Simulation summary

formula, space group, case, theory, remark, result
Ta2Si, I4/mcm, "In substituting for Si, 12.5% In", OFR2, -, density of states within about 0.4 eV of the Fermi level 0.595 states/eV per atom
Al3Ir, Pnma, -, r2SCAN, doubtful: it relaxed to a cell whose proportions differ from the given one's by over 8%, density of states within about 0.4 eV of the Fermi level 0.190 states/eV per atom
CdCu2GeSe3S, Cm, -, PBEsol, -, energy of formation -0.35 eV/atom
In2CuS2Se2, C2, -, r2SCAN, -, lattice constant a 7.760 Å; lattice constant b 11.43 Å; lattice constant c 5.505 Å
ordered MgSe0.125Te0.875, Pmm2, -, HSE06, -, bulk modulus 38 GPa
ZnV4GeC2, P-6m2, -, r2SCAN, -, lattice constant a 2.951 Å; lattice constant c 12.53 Å; density 6.428 g/cm³; mean distance to the nearest neighbour 2.174 Å; shortest distance between two atoms 1.996 Å
InAgCa2, Fm-3m, -, LDA, -, density of states within about 0.4 eV of the Fermi level 0.660 states/eV per atom
Ti2Mo6Al, C2/m, "(001) surface, 9.6 Å film", r2SCAN, -, surface energy 2.78 J/m2